gas-phase reaction CoCp(CO) + cyclo[NHSiH2NHSiH2] → CoH(cyclo[NSiH2NHSiH2])Cp(CO), second reactant: a molecular model of a silazane ring of two Si; surface modeled: silicon nitride by ωB97M-V//ωB97X-D3(BJ) (remark: not checked against measurements; a structure keeps a stray imaginary mode) -> ΔH of reaction at 298 K 42.0 kJ mol⁻¹, reaction Gibbs free energy (T = 100 °C, p = 1 bar) 111.8 kJ mol⁻¹, reaction Gibbs free energy (T = 200 °C, p = 1 bar) 131.4 kJ mol⁻¹, reaction Gibbs free energy (T = 300 °C, p = 1 bar) 151.0 kJ mol⁻¹, reaction Gibbs free energy (T = 400 °C, p = 1 bar) 170.6 kJ mol⁻¹
gas-phase reaction TiCl4 + Si(CH3)(OSiH3)3 → Ti(CH3)Cl3 + SiCl(OSiH3)3, second reactant: a molecular model of a methyl; surface modeled: a low-k organosilicate by PW6B95-D3(BJ)//ωB97X-D3(BJ) (remark: not checked against measurements) -> ΔH of reaction at 298 K 67.6 kJ mol⁻¹
gas-phase ligand exchange between TiI4 and SiH(CH3)3 to form TiHI3 and SiI(CH3)3 by PBE0-D3(BJ)//ωB97X-D3(BJ) (remark: not checked against measurements) -> ΔH of reaction at 298 K 73.1 kJ mol⁻¹
gas-phase reaction InMe2(dmp) + H2O → InMe(OH)(dmp) + CH4, dmp: 3-dimethylaminopropyl by ωB97M(2)//PBE0-D3(BJ) (remark: not checked against measurements) -> enthalpy change of the reaction at 298 K -76.0 kJ mol⁻¹
abstraction Al(CH3)3(g) + Cl(g) → Al(CH2)(CH3)2(g) + HCl(g) by r2SCAN-D4//ωB97X-D3(BJ) -> ΔH of reaction at 298 K -34.0 kJ mol⁻¹
the gas-phase protolysis SiH2Cl2 + HN(CH3)2 → SiHCl2N(CH3)2 + H2 by ωB97M-V//ωB97X-D3(BJ) -> ΔH of reaction at 298 K -68.6 kJ mol⁻¹, reaction Gibbs free energy (T = 100 °C, p = 1 bar) -54.0 kJ mol⁻¹, reaction Gibbs free energy (T = 200 °C, p = 1 bar) -50.1 kJ mol⁻¹, reaction Gibbs free energy (T = 300 °C, p = 1 bar) -46.5 kJ mol⁻¹, reaction Gibbs free energy (T = 400 °C, p = 1 bar) -43.0 kJ mol⁻¹
gas-phase reaction SiH3N(C(CH3)(NCH(CH3)2))(CH(CH3)2) → CH3CH(CH3)NC(CH3)NC(CH3)CH3 + SiH4 by RPBE//PBE0-D3(BJ) (remark: not checked against measurements) -> molar reaction enthalpy at 298 K 76.7 kJ mol⁻¹
the gas-phase reaction Bi(NMe2)3 + H2O → Bi(NMe2)2(OH) + HNMe2 by r2SCAN-D4//PBE0-D3(BJ) (remark: not checked against measurements) -> enthalpy change of the reaction at 298 K -30.8 kJ mol⁻¹
the gas-phase reaction W((CH3)3CN)2(N(CH3)2)2 → W((CH3)3CN)2(CH3NCH2) + HN(CH3)2 by optB88-vdW//PBE0-D3(BJ) (remark: not checked against measurements; a species has a lower, rearranged form) -> molar reaction enthalpy at 298 K 262.9 kJ mol⁻¹
gas-phase reaction Ga(nBu)Cl2 → GaHCl2 + C4H8, C4H8: 1-butene by CCSD(T)//PBE0-D3(BJ) (remark: not checked against measurements) -> enthalpy change of the reaction at 298 K 121.2 kJ mol⁻¹
gas-phase reaction Mo(OMe)6 + NH3 → Mo(NH2)(OMe)5 + MeOH by PBE0-D3(BJ) (remark: not checked against measurements) -> enthalpy change of the reaction at 298 K 43.5 kJ mol⁻¹, entropy change of the reaction at 298 K and 1 bar 18 J/(mol K)
the gas-phase reaction cyclo[C(O)CH2CHCHCHCHCHCH] → cyclo[C(O)CH2CHCHCHCHCCH] + H by ωB97M(2)//PBE0-D3(BJ) (remark: not checked against measurements; a species has a lower, rearranged form) -> molar reaction enthalpy at 298 K 414.1 kJ mol⁻¹
gas-phase reaction H2O + SiH(OSiH3)3 → H2 + Si(OH)(OSiH3)3, second reactant: a molecular model of a hydride; surface modeled: silica by PW6B95-D3(BJ)//ωB97X-D3(BJ) (remark: not checked against measurements) -> ΔH of reaction at 298 K -103.7 kJ mol⁻¹
gas-phase reaction FeCp2 + NH3 → FeCp(NH2) + CpH by r2SCAN-D4//PBE0-D3(BJ) (remark: not checked against measurements) -> enthalpy change of the reaction at 298 K 209.2 kJ mol⁻¹
gas-phase reaction Si(CH3)3(N(CH3)2) + SiH3NHSiH3 → Si(CH3)3(N(SiH3)2) + HN(CH3)2, second reactant: a molecular model of an imide bridge; surface modeled: silicon nitride by PBE0-D3(BJ)//ωB97X-D3(BJ) (remark: not checked against measurements) -> ΔH of reaction at 298 K -21.0 kJ mol⁻¹
abstraction IrF6(g) + SiH3(g) → IrF5(g) + SiH3F(g) by PW6B95-D3(BJ)//ωB97X-D3(BJ) (remark: the same calculation in ωB97M-V missed its lab check on transition metals' reaction enthalpies; a ground state's spin is unsure; strong spin-orbit coupling is left out) -> ΔH of reaction at 298 K -303.5 kJ mol⁻¹
gas-phase reaction GaMe2(NHEt) → GaMe2(NH2) + C2H4 by CCSD(T)//PBE0-D3(BJ) (remark: not checked against measurements) -> enthalpy change of the reaction at 298 K 62.7 kJ mol⁻¹
gas-phase reaction HfCl4 + Si(OH)(CH3)(OSiH3)2 → Hf(OSi(CH3)(OSiH3)2)Cl3 + HCl, second reactant: a molecular model of a silanol beside a methyl; surface modeled: a low-k organosilicate by PW6B95-D3(BJ)//ωB97X-D3(BJ) (remark: not checked against measurements) -> ΔH of reaction at 298 K -22.6 kJ mol⁻¹
gas-phase reaction InCl3 + H2S → InCl2(SH) + HCl by CCSD(T)//PBE0-D3(BJ) (remark: not checked against measurements) -> enthalpy change of the reaction at 298 K 13.8 kJ mol⁻¹
the gas-phase reaction Si(CH3)3(NHSi(CH3)3) + SiH3NHSiH3 → Si(CH3)3(N(SiH3)2) + Si(CH3)3(NH2), second reactant: a molecular model of an imide bridge; surface modeled: silicon nitride by r2SCAN-D4//ωB97X-D3(BJ) (remark: not checked against measurements) -> ΔH of reaction at 298 K -4.1 kJ mol⁻¹
gas-phase reaction OCHCHCO → OCCHCO + H by rev-vdW-DF2//PBE0-D3(BJ) (remark: not checked against measurements) -> molar reaction enthalpy at 298 K 355.2 kJ mol⁻¹
gas-phase reaction Al(C2H5)Br2 → AlBr2 + C2H5 by ωB97M(2)//PBE0-D3(BJ) (remark: not checked against measurements) -> molar reaction enthalpy at 298 K 325.3 kJ mol⁻¹
gas-phase reaction Al(CH3CH(CH2)CH3)2Cl → Al(CH3CH(CH2)CH3)Cl + CH3CH(CH2)CH3 by r2SCAN+rVV10//PBE0-D3(BJ) (remark: not checked against measurements) -> molar reaction enthalpy at 298 K 299.9 kJ mol⁻¹
the gas-phase protolysis TaF5 + CH3CH(CH3)OH → Ta(CH3CH(CH3)O)F4 + HF by PW6B95-D3(BJ)//ωB97X-D3(BJ) (remark: the same calculation in ωB97M-V missed its lab check on transition metals' reaction enthalpies) -> ΔH of reaction at 298 K -3.0 kJ mol⁻¹